Calculated properties

With r²SCAN, we obtain for Ba4SO3 in P-43m a Hill-averaged shear modulus GH of 4.23 GPa, a Young's modulus (Voigt–Reuss–Hill average) of 12.29 GPa, a largest normal-mode wavenumber at the simulation cell's Brillouin-zone center of 349.5 cm⁻¹, a mixing energy relative to BaO and BaS in the F-43m structure of 50.14 meV per atom, a ν_VRH of 0.455 and a polycrystalline longitudinal sound velocity of 3.379 km s⁻¹.

Calculations on InGaAlSb3 in Amm2 with PET-OMat-S (machine-learned potential) yield a Hill-averaged shear modulus GH of 15.18 GPa, a Young's modulus (Voigt–Reuss–Hill average) of 40.43 GPa, a ν_VRH of 0.332, a polycrystalline longitudinal sound velocity of 3.110 km s⁻¹, a shear sound speed (polycrystalline) of 1.560 km s⁻¹ and an elastic Debye temperature θD of 176.8 K.

With PET-OMAD-S+D3(BJ) (machine-learned potential), we obtain for BiSb3Se2Te4 in Pm a Hill-averaged shear modulus GH of 20.72 GPa, a Young's modulus (Voigt–Reuss–Hill average) of 54.19 GPa, a largest normal-mode wavenumber at the simulation cell's Brillouin-zone center of 172.1 cm⁻¹, a mixing energy relative to Sb2SeTe2 and Bi2SeTe2 in the R-3m structure of 0.133 meV per atom and a ν_VRH of 0.308.

With HSE06, we obtain for LaLu3O6 in Cm a Hill-averaged shear modulus GH of 54.40 GPa, a Young's modulus (Voigt–Reuss–Hill average) of 144.2 GPa, a mixing energy relative to Lu2O3 and La2O3 in the P-3m1 structure of 19.11 meV per atom, a ν_VRH of 0.326, a polycrystalline longitudinal sound velocity of 4.810 km s⁻¹ and a shear sound speed (polycrystalline) of 2.447 km s⁻¹.